Simulation summary

According to r2SCAN+rVV10, a neutral Co vacancy (site 3 of 5) in LaHfCo10 in Pmmm (24-atom cell, from the pure elements) (remark: doubtful: it includes the strain energy of another functional's geometry) has an E_f of 1.57 eV. According to DFT-PBEsol, VCo₃Ni₄ in I4/mmm has a cell volume per atom of 10.5 Å³/atom.